Si-C bond breaking by HF₂⁻ in the water-solvated Si(CH₃)₃-CH₃ cluster model of a low-permittivity organosilicate, 1 M etchant, +3 explicit H2O, direct reaction, no adduct formed; ωB97M-V/SMD//B3LYP-D4 (remark: this method missed its lab check; the change with temperature is unreliable; B3LYP-D4 and ωB97M-V disagree, so the saddle may be misplaced); Gibbs free energy barrier at 80 °C (largest rise from the reactants or any preceding minimum): 180.5 kJ mol⁻¹; log₁₀(k_TST/s⁻¹) per bond (80 °C, [etchant] = 1 M): -13.8
the aqueous cleavage of the Si-H bond of Si-H on the dimer of a nine-atom cage cut from Si(100) and capped with H (a cluster model of silicon) by HF, 3 further explicit waters, etchant at 1 mol/L, direct path with no adduct; ωB97M-V/SMD//B3LYP-D4 (remark: this method missed its lab check; the change with temperature is unreliable); Gibbs free energy barrier at 80 °C (largest rise from the reactants or any preceding minimum): 131.2 kJ mol⁻¹; log₁₀(k_TST/s⁻¹) per bond (80 °C, [etchant] = 1 M): -6.5
the aqueous cleavage of the Y-O bond of Y(OH)F(H2O)-OY(OH)2(H2O) (a cluster model of Y2O3) by H2O2 (keeping its O-O bond), 3 further explicit waters, etchant at 1 mol/L, a path on which the metal first binds the new group; ωB97M-V/SMD//B3LYP-D4 (remark: this method missed its lab check; the change with temperature is unreliable; the metal has fewer neighbors than in many solids, so may react far more easily than its film; the metal may hold too few waters; ωB97M-V's barriers on metals are below measured ones; forms with a further bridge, which can be much lower, were left out); Gibbs free energy barrier at 80 °C (largest rise from the reactants or any preceding minimum): 42.9 kJ mol⁻¹; log₁₀(k_TST/s⁻¹) per bond (80 °C, [etchant] = 1 M): 6.5
aqueous cleavage of the Si-O bond of SiF3-OSi(CH3)3 (a cluster model of a silylated oxide or low-k film) by H3PO4, plus 3 explicit H2O, etchant conc. 1 M, proceeding associatively; ωB97M-V/SMD//B3LYP-D4 (remark: this method missed its lab check; the change with temperature is unreliable); Gibbs free energy barrier at 80 °C (largest rise from the reactants or any preceding minimum): 68.7 kJ mol⁻¹; log₁₀(k_TST/s⁻¹) per bond (80 °C, [etchant] = 1 M): 2.7; Gibbs free energy barrier at 160 °C (largest rise from the reactants or any preceding minimum): 87.1 kJ mol⁻¹; log₁₀(k_TST/s⁻¹) per bond (160 °C, [etchant] = 1 M): 2.4
the aqueous cleavage of the B-F bond of [B(OH)3-F]⁻ by OH⁻, 3 further explicit waters, etchant at 1 mol/L, dissociative path; ωB97M-V/SMD//B3LYP-D4 (remark: this method missed its lab check; the change with temperature is unreliable; continuum solvation is poor at so high a charge); Gibbs free energy barrier at 80 °C (largest rise from the reactants or any preceding minimum): 70.1 kJ mol⁻¹; log₁₀(k_TST/s⁻¹) per bond (80 °C, [etchant] = 1 M): 2.5
aqueous Si-N scission with OH⁻ as the etching species (Si(OH)₃-NHCH₃ cluster for SiCN), plus 3 explicit H2O, etchant conc. 1 M, proceeding associatively; ωB97M-V/SMD//B3LYP-D4 (remark: this method missed its lab check; the change with temperature is unreliable; ωB97M-V's Si-N barriers are far below those from measured etch rates); Gibbs free energy barrier at 80 °C (largest rise from the reactants or any preceding minimum): 53.9 kJ mol⁻¹; log₁₀(k_TST/s⁻¹) per bond (80 °C, [etchant] = 1 M): 4.9
the aqueous cleavage of the Si-Si bond of Si(OH)-Si under the dimer of a nine-atom cage cut from Si(100) and capped with H (a cluster model of silicon) by HF2⁻, 3 further explicit waters, etchant at 1 mol/L, associative path; ωB97M-V/SMD//B3LYP-D4 (remark: this method missed its lab check; the change with temperature is unreliable); Gibbs free energy barrier at 80 °C (largest rise from the reactants or any preceding minimum): 67.6 kJ mol⁻¹; log₁₀(k_TST/s⁻¹) per bond (80 °C, [etchant] = 1 M): 2.9
cleavage of the Si–N bond of the silicon nitride cluster model Si(NH₂)₂F-NHSiH₃ by HCl in aqueous solution, reactants plus 3 explicit H2O, preformed etchant complex conc. 1 M, associative mechanism; ωB97M-V/SMD//B3LYP-D4 (remark: this method missed its lab check; the change with temperature is unreliable; probably overstates the barrier, as another protonated group would leave first; ωB97M-V's Si-N barriers are far below those from measured etch rates); free energy of activation ΔG_act (80 °C, max. rise from reactants or any prior minimum, even off-path): 113.8 kJ mol⁻¹; log10 k (Eyring, per bond, k in s⁻¹, 80 °C, 1 M preassociated etchant): -4.0
Si–O bond cleavage in Si(OH)₃-OAl(OH)₂(H₂O) (aluminum silicate cluster model) by HF in aqueous solution, plus 3 explicit H2O, etchant conc. 1 M, proceeding associatively; ωB97M-V/SMD//B3LYP-D4 (remark: this method missed its lab check; the change with temperature is unreliable; the metal has fewer neighbors than in many solids, so may react far more easily than its film; the metal may hold too few waters; forms with a further bridge, which can be much lower, were left out); Gibbs free energy barrier at 80 °C (largest rise from the reactants or any preceding minimum): 61.2 kJ mol⁻¹; log₁₀(k_TST/s⁻¹) per bond (80 °C, [etchant] = 1 M): 3.8
oxidative attack by peroxyacetic acid on the Si–H bond of SiF₃-H in aqueous medium, 3 additional explicit water molecules, 1 M etchant, stepwise oxidation; ωB97M-V/SMD//B3LYP-D4 (remark: this method missed its lab check; the change with temperature is unreliable; B3LYP-D4 and ωB97M-V disagree, so the saddle may be misplaced; probably too high, as this functional overestimates saddles with a long O-O bond); Gibbs free energy barrier at 80 °C (largest rise from the reactants or any preceding minimum): 84.3 kJ mol⁻¹; log₁₀(k_TST/s⁻¹) per bond (80 °C, [etchant] = 1 M): 0.4
the aqueous cleavage of the Y-O bond of YCl2(H2O)-OY(OH)2(H2O) (a cluster model of Y2O3) by F⁻, 3 further explicit waters, etchant at 1 mol/L, a path on which the metal first binds the new group; ωB97M-V/SMD//B3LYP-D4 (remark: this method missed its lab check; the change with temperature is unreliable; the metal has fewer neighbors than in many solids, so may react far more easily than its film; the metal may hold too few waters; ωB97M-V's barriers on metals are below measured ones; forms with a further bridge, which can be much lower, were left out); Gibbs free energy barrier at 80 °C (largest rise from the reactants or any preceding minimum): 53.8 kJ mol⁻¹; log₁₀(k_TST/s⁻¹) per bond (80 °C, [etchant] = 1 M): 4.9
aqueous cleavage of the Sn-O bond of Sn(OH)3-OIn(OH)2(H2O) (a cluster model of an oxide of In, Ga, Zn or Sn, such as IGZO or ITO) by HF with H3O⁺, explicit solvation by 3 extra waters, 1 molar etchant in preassociated form, bond from metal to entering group formed first; ωB97M-V/SMD//B3LYP-D4 (remark: this method missed its lab check; the change with temperature is unreliable; the metal has fewer neighbors than in many solids, so may react far more easily than its film; the metal may hold too few waters; ωB97M-V's barriers on metals are below measured ones; forms with a further bridge, which can be much lower, were left out); Gibbs free energy barrier at 80 °C (largest rise from the reactants or any preceding minimum): 53.8 kJ mol⁻¹; log10 k (Eyring, per bond, k in s⁻¹, 80 °C, 1 M preassociated etchant): 4.9
hydrolysis of the Si–O bond of Si(CH₃)₃-OCH₂CH₃ in aqueous solution, pure water, 3 explicit water molecules added, direct reaction, no adduct formed; ωB97M-V/SMD//B3LYP-D4 (remark: this method missed its lab check; the change with temperature is unreliable); Gibbs free energy barrier at 80 °C (largest rise from the reactants or any preceding minimum): 154.6 kJ mol⁻¹; log₁₀(k_TST/s⁻¹) per bond (pure H₂O, 80 °C): -10.0; Gibbs free energy barrier at 160 °C (largest rise from the reactants or any preceding minimum): 169.0 kJ mol⁻¹; log₁₀(k_TST/s⁻¹) per bond (pure H₂O, 160 °C): -7.4
aqueous Si(SiH₃)₃–Br + H₃O⁺ acid hydrolysis reaction (Si–Br cleavage, cluster model of Si following a halogen etch), plus 3 explicit H2O, etchant conc. 1 M, proceeding associatively; ωB97M-V/SMD//B3LYP-D4 (remark: this method missed its lab check; the change with temperature is unreliable; rough, as its top isn't a saddle; probably too high, as the hydronium must stay beside the bond); Gibbs free energy barrier at 80 °C (largest rise from the reactants or any preceding minimum): 101.3 kJ mol⁻¹; log₁₀(k_TST/s⁻¹) per bond (80 °C, [etchant] = 1 M): -2.1; Gibbs free energy barrier at 160 °C (largest rise from the reactants or any preceding minimum): 117.5 kJ mol⁻¹; log₁₀(k_TST/s⁻¹) per bond (160 °C, [etchant] = 1 M): -1.2
H₂SO₄-assisted Si-O hydrolysis step in aqueous etching of SiO₂ (modeled by the Si(OH)₂F-OSi(OH)₃ cluster), reactants plus 3 explicit H2O, preformed etchant complex conc. 1 M, associative mechanism; ωB97M-V/SMD//B3LYP-D4 (remark: this method missed its lab check; the change with temperature is unreliable); Gibbs free energy barrier at 80 °C (largest rise from the reactants or any preceding minimum): 76.4 kJ mol⁻¹; log10 k (Eyring, per bond, k in s⁻¹, 80 °C, 1 M preassociated etchant): 1.6; Gibbs free energy barrier at 160 °C (largest rise from the reactants or any preceding minimum): 95.6 kJ mol⁻¹; log10 k (Eyring, per bond, k in s⁻¹, 160 °C, 1 M preassociated etchant): 1.4
aqueous cleavage of the Si-O bond of Si(OH)3-OAl(OH)3⁻ (a cluster model of a silicate of Al) by HF2⁻, plus 3 explicit H2O, etchant conc. 1 M, proceeding associatively; ωB97M-V/SMD//B3LYP-D4 (remark: this method missed its lab check; the change with temperature is unreliable; continuum solvation is poor at so high a charge; the metal has fewer neighbors than in many solids, so may react far more easily than its film; the metal may hold too few waters; forms with a further bridge, which can be much lower, were left out); Gibbs free energy barrier at 80 °C (largest rise from the reactants or any preceding minimum): 72.5 kJ mol⁻¹; log₁₀(k_TST/s⁻¹) per bond (80 °C, [etchant] = 1 M): 2.1
Si-C bond breaking in the Si(CH₂SiH₃)₂F-CH₂SiH₃ model cluster for SiC or SiCO (etch species: HF₂⁻, solvent: water), 1 M etchant, +3 explicit H2O, direct reaction, no adduct formed; ωB97M-V/SMD//B3LYP-D4 (remark: this method missed its lab check; the change with temperature is unreliable; B3LYP-D4 and ωB97M-V disagree, so the saddle may be misplaced); Gibbs free energy barrier at 80 °C (largest rise from the reactants or any preceding minimum): 163.3 kJ mol⁻¹; log₁₀(k_TST/s⁻¹) per bond (80 °C, [etchant] = 1 M): -11.3
the aqueous cleavage of the Si-Si bond of SiH(OH)-SiH2 in the ring SiH(OH)(SiH2)3 (a cluster model of amorphous silicon) by F⁻, 3 further explicit waters, etchant at 1 mol/L, associative path; ωB97M-V/SMD//B3LYP-D4 (remark: this method missed its lab check; the change with temperature is unreliable); Gibbs free energy barrier at 80 °C (largest rise from the reactants or any preceding minimum): 45.5 kJ mol⁻¹; log₁₀(k_TST/s⁻¹) per bond (80 °C, [etchant] = 1 M): 6.1
F⁻-induced Ge–Si bond scission in the SiGe model cluster Ge(SiH₃)(OH)₂-SiH₃ in water, no further explicit waters, etchant at 1 mol/L, associative path; ωB97M-V/SMD//B3LYP-D4 (remark: this method missed its lab check; the change with temperature is unreliable; with so few waters the separated reactants lie too high, so the etchant seems too reactive; ωB97M-V's barriers for Ge and SiGe are far above those from measured etch rates); Gibbs free energy barrier at 80 °C (largest rise from the reactants or any preceding minimum): 82.6 kJ mol⁻¹; log₁₀(k_TST/s⁻¹) per bond (80 °C, [etchant] = 1 M): 0.6
the aqueous oxidation of the Si-H bond of Si(SiH3)3-H (a cluster model of silicon) by peracetic acid with HF, 3 further explicit waters, etchant at 1 mol/L, its parts already together, one-step oxidation; ωB97M-V/SMD//B3LYP-D4 (remark: this method missed its lab check; the change with temperature is unreliable; B3LYP-D4 and ωB97M-V disagree, so the saddle may be misplaced; probably too high, as this functional overestimates saddles with a long O-O bond); Gibbs free energy barrier at 80 °C (largest rise from the reactants or any preceding minimum): 149.9 kJ mol⁻¹; log10 k (Eyring, per bond, k in s⁻¹, 80 °C, 1 M preassociated etchant): -9.3
the aqueous cleavage of the Si-O bond of Si(CH3)3-OSi(OH)3 (a cluster model of a silylated oxide or low-k film) by water, 3 further explicit waters, in pure water, direct path with no adduct; ωB97M-V/SMD//B3LYP-D4 (remark: this method missed its lab check; the change with temperature is unreliable); Gibbs free energy barrier at 80 °C (largest rise from the reactants or any preceding minimum): 153.4 kJ mol⁻¹; log₁₀(k_TST/s⁻¹) per bond (pure H₂O, 80 °C): -9.8; Gibbs free energy barrier at 160 °C (largest rise from the reactants or any preceding minimum): 166.4 kJ mol⁻¹; log₁₀(k_TST/s⁻¹) per bond (pure H₂O, 160 °C): -7.1
aqueous Ga-N scission with HF₂⁻ as the etching species (Ga(OH)₂(H₂O)-NHGa(OH)₂(H₂O) cluster for GaN), microsolvated by 3 extra waters, 1 mol/L etchant, metal binds the entering ligand first; ωB97M-V/SMD//B3LYP-D4 (remark: this method missed its lab check; the change with temperature is unreliable; the metal has fewer neighbors than in many solids, so may react far more easily than its film; the metal may hold too few waters; ωB97M-V's barriers on metals are below measured ones; forms with a further bridge, which can be much lower, were left out); Gibbs free energy barrier at 80 °C (largest rise from the reactants or any preceding minimum): 63.2 kJ mol⁻¹; log₁₀(k_TST/s⁻¹) per bond (80 °C, [etchant] = 1 M): 3.5
reaction in which H₂O₂ in water oxidizes the silicon–tin bond of the SiGeSn model cluster SiF₃-SnH₃, 3 additional explicit water molecules, 1 M etchant, stepwise oxidation; ωB97M-V/SMD//B3LYP-D4 (remark: this method missed its lab check; the change with temperature is unreliable); Gibbs free energy barrier at 80 °C (largest rise from the reactants or any preceding minimum): 83.3 kJ mol⁻¹; log₁₀(k_TST/s⁻¹) per bond (80 °C, [etchant] = 1 M): 0.5
hydrolytic Si–N scission mediated by aqueous H₃PO₄ in a Si(OH)₂F-NHSiH₃ cluster representing silicon nitride, plus 3 explicit H2O, etchant conc. 1 M, proceeding associatively; ωB97M-V/SMD//B3LYP-D4 (remark: this method missed its lab check; the change with temperature is unreliable; ωB97M-V's Si-N barriers are far below those from measured etch rates); Gibbs free energy barrier at 80 °C (largest rise from the reactants or any preceding minimum): 56.9 kJ mol⁻¹; log₁₀(k_TST/s⁻¹) per bond (80 °C, [etchant] = 1 M): 4.4; Gibbs free energy barrier at 160 °C (largest rise from the reactants or any preceding minimum): 75.2 kJ mol⁻¹; log₁₀(k_TST/s⁻¹) per bond (160 °C, [etchant] = 1 M): 3.9